We ran ωB97X-D3(BJ) on gaseous BCl2(O2CH)⁺ (doublet, cation of: dichloro(formato)borane) and found that its θ_max(Cl–B–O) is 178 degrees and its θ(O–B–O) is 56 degrees.